Calculated properties

Formula & Case & Theory & Remark & Energy of solution of Lu from cubic bixbyite Lu$_{2}$O$_{3}$, releasing monoclinic HfO$_{2}$ [eV per Lu] \\
\hline
slab model of the orthorhombic Pca21 Hf$_{0.5}$Zr$_{0.5}$O$_{2}$ (001) surface (free-standing, 6 cation layers) & P along c, Hf/Zr alternating planes, 1×2, +P face capped with 2 OH⁻ and −P face with 2 H⁺, 2×Lu_Hf and 1×V_O per 53 Å² cell, dopants in the centre layers & LDA on r2SCAN+rVV10 geometries & not checked against measurements; includes a rearrangement of a face & -0.056 \\